Simulation summary

amorphous Ga-Zn oxide (Ga:Zn = 1:5), O atom (bonded to 1 Ga and 3 Zn; 2.97 Å from the defect) at interstitial H (charge -1; as H on metal; nearest metals Zn at 1.6 Å, Zn at 1.7 Å, Zn at 2.4 Å, Zn at 2.4 Å and Zn at 3.0 Å); r²SCAN (remark: not checked against measurements; a learned potential made the glass; usually not the lowest form at this charge; without the cell's charged background, about 0.2 eV higher per unit of positive charge; with the core hole its sign may differ); initial-state O 1s binding-energy shift (relative to its element's mean in the defect-free film) 0.33 eV; initial-state O 1s binding-energy shift (relative to the same atom without the defect) 0.27 eV
amorphous In-Ga-Zn-O (In:Ga:Zn = 2:1:2), O atom (neighbours Zn at 1.95 Å (which has 4 O), Ga at 2.15 Å (5 O), In at 2.18 Å (6 O), In at 2.24 Å (6 O); 3.5 Å from the defect) at an O vacancy (charge 0; the missing O was bonded to 2 Ga and 1 Zn; nearest metals Ga at 1.3 Å, Zn at 1.9 Å, Ga at 2.7 Å, Zn at 2.8 Å and In at 3.4 Å); r²SCAN (remark: not checked against measurements; a learned potential made the glass; includes a lasting rearrangement of the glass; with the core hole its sign may differ); initial-state O 1s binding-energy shift (relative to its element's mean in the defect-free film) 0.13 eV; initial-state O 1s binding-energy shift (relative to the same atom without the defect) 1.02 eV
amorphous Ga-Zn-O with Ga:Zn = 1:2, O atom (bonded to 1 Ga and 3 Zn; 2.90 Å from the defect) at interstitial H (charge -1; as H on metal; nearest metals Ga at 1.6 Å, Zn at 1.7 Å, Zn at 2.8 Å, Ga at 3.1 Å and Zn at 3.4 Å); r²SCAN (remark: not checked against measurements; a learned potential made the glass; usually not the lowest form at this charge; includes a lasting rearrangement of the glass; without the cell's charged background, about 0.2 eV higher per unit of positive charge; with the core hole its sign may differ); initial-state O 1s binding-energy shift (relative to its element's mean in the defect-free film) 0.20 eV; initial-state O 1s binding-energy shift (relative to the same atom without the defect) -0.14 eV
amorphous In-Ga-Zn-O (In:Ga:Zn = 1:1:2), O atom (bonded to 1 In, 1 Ga and 1 Zn; 2.95 Å from the defect) at an O vacancy (charge +2; the missing O was bonded to 2 In, 1 Ga and 1 Zn; nearest metals In at 2.3 Å, Zn at 2.5 Å, Ga at 2.8 Å, In at 2.8 Å and Ga at 3.0 Å); r²SCAN (remark: not checked against measurements; a learned potential made the glass; without the cell's charged background, about 0.2 eV higher per unit of positive charge; with the core hole its sign may differ); initial-state O 1s binding-energy shift (relative to its element's mean in the defect-free film) 0.48 eV; initial-state O 1s binding-energy shift (relative to the same atom without the defect) 0.44 eV